Simulation summary

## gas-phase electron–SnF₂ collision process yielding the SnF⁺ fragment ion, a neutral F atom and 2 free electrons
B2GP-PLYP-D3(BJ)//ωB97X-D3(BJ) results
remark: not checked against measurements
thermochemical threshold at 0 K: 12.42 eV

## bare amorphous InGaZnO4, surface Ga atom (bonded to H and 3 O; 1.8 Å below the adsorbate-free surface's top heavy atom) beside reacted SiH4 (split into SiH3 (on O) and H (on Ga)), coverage 0.86 per nm²
HSE06 ΔSCF on r2SCAN+rVV10 geometries results
remark: its lab check passed, but had no case like this; one small patch, and a learned potential made the glass; its calibration, in a metal, may not carry over; other products may be lower
Ga 2p3/2 XPS binding energy referred to the vacuum level of the surface before adsorption and calibrated to a single measured peak: 1123.09 eV

## the second intermediate in the aqueous cleavage of the Si-N bond of Si(NH2)(OH)2-N(SiH3)2 (a cluster model of silicon nitride) by H3PO4, 3 further explicit waters, etchant at 1 mol/L, associative path; at this point: adduct
B3LYP-D4/C-PCM results
interatomic distance r(Si-N) for the bond to the departing group: 2.003 Å

## NEt3 adsorbed on amorphous SiO2 with 4.1 Si-CH3 per nm², coverage 0.69 per nm², intact
r2SCAN+rVV10 results
remark: one small patch, and a learned potential made the glass
shortest adsorbate-surface N(ads)···H(surf) contact (non-bonded): 2.29 Å
largest-magnitude change in C-H bond length on adsorption (signed): -0.012 Å

## 1,3-CHD(ads) on Rh(111), chd: 1,3-cyclohexadiene
detailed balance with unit sticking on r2SCAN+rVV10//rev-vdW-DF2 results
remark: the same calculation in rev-vdW-DF2 missed its lab check on binding energies; the slab's lower magnetic state isn't used
log10 of the desorption rate constant in s⁻¹ at 200 °C: -11.5
log10 of the desorption rate constant in s⁻¹ at 300 °C: -6.3
log10 of the desorption rate constant in s⁻¹ at 400 °C: -2.7

## amorphous Al2O3 with 7.2 OH per nm², surface O atom (bonded to H and Al, and to Si of the adsorbate; 0.2 Å below the adsorbate-free surface's top heavy atom) beside intact adsorbed SiF4, coverage 0.90 per nm²
r2SCAN on r2SCAN+rVV10 geometries results
remark: one small patch, and a learned potential made the glass; the surface is metastable, as it has a lower form; a bond of the surface opens
ground-state Bader charge of O: -1.52 e
q_Bader(O) with the core hole (hole charge included): -0.93 e

## clean Ge(001)-2×1, band of the symmetric Si-H stretch of SiH2 bonded to Ge and Si (one mode per cell) at the reacting site after the step Si2H6(g) → Si2H5* + H* (at neighbouring atoms of two dimers in one row (bare Ge and bare Ge)), 2.6 nm² cell
GGA-PBEsol results
remark: not checked against measurements; the product may have lower forms; rough, from few k-points
integrated IR absorption intensity per cell, summed over both in-plane polarisations: 19 km/mol

## Σ3 (7 7 -11)/(-5 -5 13) [1-10] asymmetric tilt grain boundary in copper, fcc phase
PBEsol + Landauer transport results
remark: the same calculation in r2SCAN missed its lab check; a lower structure may exist
RA: 0.113 fΩ m²
mean electron reflection probability for incidence from the (7 7 -11) grain: 10.7 %
mean electron reflection probability for incidence from the (-5 -5 13) grain: 12.0 %
G/A (Landauer): 1.000 ×10¹⁵ S/m²

## thermal ALD of IrAl on Al/Ir-terminated IrAl(110) from Ir(acac)3, then AlCl3, then H2, doses: 10 Pa for 2 s then 100 Pa for 10 s then 100 Pa for 10 s, with 5 s purges, acac: acetylacetonate
a mean-field microkinetic model on rev-vdW-DF2 (worse than guessing on published processes) results
remark: this model missed its lab check; the model has no sink for the precursor's carbon, so any that stays limits growth; no growth of IrAl, with solid Al2O3 favoured; that may be false, as this functional puts deposition too far uphill; not yet steady
net growth per cycle (GPC) of Al at 100 °C: 0.00 atoms/nm²
net growth per cycle (GPC) of Ir at 100 °C: 0.00 atoms/nm²
net growth per cycle (GPC) of Al at 200 °C: 0.0057 atoms/nm²
net growth per cycle (GPC) of Ir at 200 °C: 0.00 atoms/nm²

## SiMe3(NMe2) adsorbed on a free monolayer of h-BN, molecularly adsorbed at 0.74 per nm²
r2SCAN+rVV10 results
deformation energy of the surface: 0.00 eV
adsorbate preparation energy: 0.01 eV
interaction energy of adsorbate and substrate frozen in their adsorbed geometries: -0.51 eV
E_ads,nl (nonlocal dispersion part of the adsorption energy): -0.34 eV

## CH₃CCH on Ir(111)
rev-vdW-DF2 results
smallest bond length between C of the adsorbate and Ir of the surface: 2.03 Å
d_C–H of the adsorbed species: 1.10 Å
maximum C-C bond length within the adsorbate: 1.50 Å

## SiH₃Cl adsorbed on the Si-terminated (111) face of CoSi₂ after preadsorption of 5.4 SiCl species per nm², lateral cell area: 1.12 nm²
rev-vdW-DF2 results
remark: this method missed its lab check on clean surfaces
chemisorption or physisorption energy (negative if bound): -0.42 eV
change in adsorption energy relative to the clean surface (positive = weaker binding): -0.13 eV